Simulation summary

The (100) surface of HfO2 [P42/nmc] (7.2 Å film) was studied in PW91, where its ionisation energy equals 5.89 eV.

Within TPSS, the (11-20) surface of anti-CdCl2-type Cs2O [R-3m] (18.6 Å film) is found to have an ionisation energy of 2.05 eV.